DFT-LDA run on Zn3Cd2MgSe6 [P31m, #157] finished: harmonic mean of the directional hole effective masses = 0.261 m_e, G_Hill = 21.07 GPa, Hill-averaged Young's modulus = 56.70 GPa, frequency of the highest optical mode at Γ in the computed cell = 304.5 cm^-1, alloy formation enthalpy from the P3m1 parent compounds MgZnSe2 and CdZnSe2 = -0.797 meV per atom